Simulation summary

With r²SCAN, we obtain for Nd-doped wurtzite GaN with Nd on 25% of cation sites (stress-free, one quasi-random Ga36Nd12N48 cell, lowest unconstrained path found for polarization reversal in 48 formula units) (remark: not checked against measurements; the saddle is unconfirmed) a barrier height for polarization switching of 66.0 meV per formula unit.

With PBEsol, we obtain for wurtzite Al0.75Sc0.25N with Zn on 2.08% of the cation sites and Hf on 2.08% of the cation sites (stress-free, one quasi-random Al34Sc12HfZnN48 cell, uniform polarization reversal through the layered hexagonal structure) (remark: not checked against measurements) a barrier height for polarization switching of 80.8 meV per formula unit, a ΔE between final and initial polarization states, E_final − E_initial, with dopants kept on their original sites of 5.7 meV per formula unit and a spontaneous polarization Ps (half the switched charge along c) of 114.3 μC/cm².